Simulation summary

YAg(100) on a Gd3GaO6(110) substrate was studied in r²SCAN+rVV10, where its shortest film–substrate distance equals 2.20 Å and its interface dipole potential step ΔV equals 1.38 eV.
Pd(111) on a Ba5Ta4O15(0001) substrate, coincidence cell 2 was studied in r²SCAN+rVV10, where its shortest film–substrate distance equals 2.47 Å and its interface dipole potential step ΔV equals 2.29 eV.
Cu(111) on a KCl(100) substrate was studied in r²SCAN+rVV10, where its shortest film–substrate distance equals 2.74 Å and its interface dipole potential step ΔV equals 1.73 eV.
Within r²SCAN+rVV10, ScAl3(100) on a Rb2O(111) substrate, coincidence cell 2 is found to have a shortest film–substrate distance of 3.63 Å and an interface dipole potential step ΔV of 2.74 eV.
Within r²SCAN+rVV10, SrMg(110) on an AlWO4(20-1) substrate is found to have a shortest film–substrate distance of 2.00 Å and an interface dipole potential step ΔV of -2.68 eV.
Zr9S2(110) on a Na2Se(110) substrate was studied in r²SCAN+rVV10, where its shortest film–substrate distance equals 2.71 Å and its interface dipole potential step ΔV equals 0.925 eV.
Within r²SCAN+rVV10, Pt3Si(10-1) on a CuBSe2(101) substrate is found to have a shortest film–substrate distance of 2.28 Å and an interface dipole potential step ΔV of 0.529 eV.
Within r²SCAN+rVV10, Sc5Si3(10-10) on a Sc2O3(110) substrate is found to have a shortest film–substrate distance of 2.05 Å and an interface dipole potential step ΔV of 1.28 eV.
hexagonal C(0001) on a TbN(100) substrate was studied in r²SCAN+rVV10, where its shortest film–substrate distance equals 3.31 Å and its interface dipole potential step ΔV equals 0.801 eV.
Within r²SCAN+rVV10, Ti2AlN(10-10) on a tetragonal GeO2(100) substrate is found to have a shortest film–substrate distance of 1.78 Å and an interface dipole potential step ΔV of -1.62 eV.
CoGa(110) on an Ag2O(110) substrate was studied in r²SCAN+rVV10, where its shortest film–substrate distance equals 1.89 Å and its interface dipole potential step ΔV equals 0.494 eV.
TiN(100) on a BaTe2(101) substrate was studied in r²SCAN+rVV10, where its shortest film–substrate distance equals 2.72 Å and its interface dipole potential step ΔV equals -1.52 eV.
BaNb7O9(001) on an AlN(10-10) substrate was studied in r²SCAN+rVV10, where its shortest film–substrate distance equals 1.87 Å and its interface dipole potential step ΔV equals -1.06 eV.
Ag(111) on a Ba3GeO(010) substrate was studied in r²SCAN+rVV10, where its shortest film–substrate distance equals 3.16 Å and its interface dipole potential step ΔV equals 2.29 eV.
Within r²SCAN+rVV10, Pt(111) on a RbCl(100) substrate is found to have a shortest film–substrate distance of 2.63 Å and an interface dipole potential step ΔV of 1.98 eV.
Within r²SCAN+rVV10, HfIr3(111) on a KLaTe2(0001) substrate is found to have a shortest film–substrate distance of 3.26 Å and an interface dipole potential step ΔV of 2.36 eV.
Within r²SCAN+rVV10, Ag2BaS2(0001) on a Si(111) substrate is found to have a shortest film–substrate distance of 2.25 Å.
AgAlO2(11-20) on a BiTaO4(100) substrate was studied in r²SCAN+rVV10, where its shortest film–substrate distance equals 1.84 Å.
Within r²SCAN+rVV10, P-31c Ti6O(0001) on I-42d CuBS2(103) is found to have a shortest film–substrate distance of 2.18 Å and an interface dipole potential step ΔV of -0.00892 eV.
Within r²SCAN+rVV10, ZrS(001) on a SrO(100) substrate, coincidence cell 2 is found to have a shortest film–substrate distance of 3.13 Å and an interface dipole potential step ΔV of 0.569 eV.
Within r²SCAN+rVV10, NbSb2(20-1) on a triclinic HfZrO4(001) [baddeleyite (001)] substrate is found to have a shortest film–substrate distance of 2.07 Å and an interface dipole potential step ΔV of 0.239 eV.
ScPt(110) on a GeS(100) substrate was studied in r²SCAN+rVV10, where its shortest film–substrate distance equals 2.48 Å and its interface dipole potential step ΔV equals -0.524 eV.
Nb(111) on a La2O2S(0001) substrate was studied in r²SCAN+rVV10, where its shortest film–substrate distance equals 2.06 Å and its interface dipole potential step ΔV equals 1.55 eV.
Within r²SCAN+rVV10, ScS(100) on a ZrSe2(0001) substrate is found to have a shortest film–substrate distance of 2.71 Å and an interface dipole potential step ΔV of -2.43 eV.
Fe(110) on a rhombohedral GeTe(11-20) substrate was studied in r²SCAN+rVV10, where its shortest film–substrate distance equals 2.35 Å and its interface dipole potential step ΔV equals 0.263 eV.
Within r²SCAN+rVV10, Au(111) on a trigonal GeO2(10-11) substrate is found to have a shortest film–substrate distance of 2.15 Å.
TaC(100) on a NaHoS2(10-11) substrate was studied in r²SCAN+rVV10, where its shortest film–substrate distance equals 2.56 Å and its interface dipole potential step ΔV equals 0.374 eV.
Within r²SCAN+rVV10, C2/m Nb2Se(100) on Pm-3m BaSnO3(110) is found to have a shortest film–substrate distance of 1.98 Å and an interface dipole potential step ΔV of -0.255 eV.
Pt(111) on a BaPdS2(110) substrate was studied in r²SCAN+rVV10, where its shortest film–substrate distance equals 2.27 Å and its interface dipole potential step ΔV equals 2.93 eV.
Within r²SCAN+rVV10, NdCd(110) on an InGa3N4(010) [wurtzite (11-20)] substrate is found to have a shortest film–substrate distance of 2.35 Å and an interface dipole potential step ΔV of -0.664 eV.
Within r²SCAN+rVV10, LaRh2(110) on a CdTe(110) substrate is found to have a shortest film–substrate distance of 2.62 Å and an interface dipole potential step ΔV of -0.442 eV.
Within r²SCAN+rVV10, CuBr(100) on a Cu2ZnSnS4(100) substrate is found to have a shortest film–substrate distance of 2.18 Å.